First-principles data

cubic Pt2Nb (Fd-3m), in the NbCo2 lattice by DFT-r2SCAN → mean nearest-neighbor separation 2.495 Å, average nearest-neighbor distance at the 6-coordinate Pt site 2.360 Å